Y2O3 (R-3c), -2.4% biaxial strain in the (11-20) plane, other dimensions held by PBE => CBM effective mass 0.53 mₑ
B7 In1 N8 (No. 35), at 8 GPa by GFN1-xTB (tight binding) => CBM effective mass 1.00 mₑ